First-principles data

When Cr_Ce in cubic CeO₂ (dopant-favourable growth limit, (Δμ_Cr, Δμ_Ce) = (-4.49, -8.97) eV with respect to the elements) is calculated with r2SCAN with HSE06 band edges (remark: not checked against measurements), the defect formation energy at the valence band maximum (q = +2) is -1.49 eV, the defect formation energy at the valence band maximum (q = +1) is 0.56 eV, the defect formation energy at the valence band maximum (q = 0) is 2.44 eV and the defect formation energy with EF halfway between the VBM and CBM is 2.14 eV.